At the DFT-r2SCAN level, Sc4Ag3Zn (P4/mmm) shows a V/N of 19.6 A^3/atom.

According to DFT-r2SCAN, Hf9Mo4Fe (P63/mmc, #194) has a density of 12.45 g/cc, a signed distance to the hull of all other phases (positive above) of 13 meV/atom, a cohesive energy per atom of 6.12 eV/atom and a density of states at the Fermi level of 0.98 per eV per atom.

At the DFT-r2SCAN level, PtGa (110) (P213, #198) shows a workfunction of 4.80 eV.

According to DFT-r2SCAN, Y3SnSe2 (C2/m, #12) has a density of 5.73 g/cc, a signed distance to the hull of all other phases (positive above) of 14 meV/atom, a cohesive energy per atom of 5.11 eV/atom and a density of states at the Fermi level of 0.29 per eV per atom.

At the DFT-r2SCAN level, Al16Sn7VO32 (Cm, #8) shows a bulk modulus B of 71 GPa.

At the r2SCAN+rVV10 level, BiSbS3 (100) (Pnma, #62) shows a surface energy γ of 0.25 J m⁻².

At the DFT-r2SCAN level, C15 HfNi2 shows a density of 12.15 g/cc, a signed distance to the hull of all other phases (positive above) of 42 meV/atom, a cohesive energy per atom of 5.68 eV/atom and a density of states at the Fermi level of 0.57 per eV per atom.

At the r2SCAN+rVV10 level, ScRhTe (F-43m, #216) shows a density of 7.48 g/cc, a signed distance to the hull of all other phases (positive above) of -80 meV/atom and a cohesive energy per atom of 5.38 eV/atom.

According to DFT-r2SCAN, Co17Ni12 (110) (I-43m, #217) has a ΔE_O* (r2SCAN) of -0.81 eV.

According to r2SCAN+rVV10, LiHoS2 (R-3m, #166) has a density of 4.95 g/cc and a signed distance to the hull of all other phases (positive above) of -58 meV/atom.

At the DFT-r2SCAN level, Rb2Cd2O3 (P21/c, #14) shows a r2SCAN electronic dielectric constant of 4.25.

According to DFT-r2SCAN, Bi3AsSe3 (R3m, #160) has a bulk modulus B of 30 GPa.

At the r2SCAN+rVV10 level, Ag8Hg8FeSb7Se16 (P1, #1) shows a V/N of 25.2 A^3/atom.

According to r2SCAN+rVV10, Ag2CdGeTe3Se (P1, #1) has a magnetic moment per atom of 0.00 Bohr magnetons per atom.

At the GW (G0W0@r2SCAN) level, Ba4Ti3O10 (Fmm2, #42) (start: r²SCAN) shows a calculated band gap of 4.16 eV.

According to DFT-r2SCAN, WP (P-6m2) has a formation energy per atom of -0.43 eV/atom.

According to DFT-r2SCAN, ordered ZnSe0.75S0.25 (11-20) (R3m, #160) (remark: on (11−20), next to S and Zn) has a H2 dissociation barrier relative to the adsorbed molecule at the r2SCAN level of 1.14 eV, an energy barrier for dissociating gaseous H2 on the surface (r²SCAN) of 1.08 eV, a final-state energy for H2 dissociation onto adjacent sites (r2SCAN) of 0.82 eV and a r2SCAN transition-state energy for H2 dissociation of 1.08 eV.

At the DFT-r2SCAN level, pyrochlore Gd2Sn2O7 (111) (remark: may be polar) shows a surface energy γ of 1.66 J m⁻².

According to DFT-r2SCAN, La2ZrO5 (100) (Pnma, #62) has a surface energy γ of 1.01 J m⁻².

According to DFT-r2SCAN, Fe2CoPt5 (P4/mmm, #123) has a V/N of 14.2 A^3/atom.

According to DFT-r2SCAN, As in dilute solid solution in Zr5C4 (R-3m, #166) has an As solution energy E_sol of -1.11 eV, an E_sol(As) at the solubility limit of 1.85 eV and a V(cell with one As solute) − V(pristine cell) of 11.3 Å^3.

According to DFT-r2SCAN, Co21B6Sb2 (Fm-3m, #225) has a magnetic moment per atom of 0.86 Bohr magnetons per atom.

At the the study of a defect (r2SCAN, against HSE06's band edges) level, Sb on S's site in Ag2HgSiSeS3 (Cm) shows an energy of formation of the defect with the Fermi energy at the gap centre, in the growth limit that favours it of 1.15 eV.

At the a learned potential, harmonic, on a structure that the potential relaxed and DFT didn't level, Ca2HgZnS4 (I-42m) shows a lowest Γ-point optical phonon frequency from a machine-learned potential (negative if imaginary) of 44 cm⁻¹, a ML-potential frequency of the top Gamma-point phonon excluding the LO shift of 310 cm⁻¹, a lowest cell-doubling zone-boundary phonon frequency (MLIP, imaginary modes shown as negative) of 21 cm⁻¹, a MLIP minimum phonon frequency ω_min (negative if imaginary, otherwise 0) of 0 cm⁻¹, a maximum phonon frequency (machine-learning potential) of 366 cm⁻¹ and an average phonon frequency from a machine-learning interatomic potential of 189 cm⁻¹.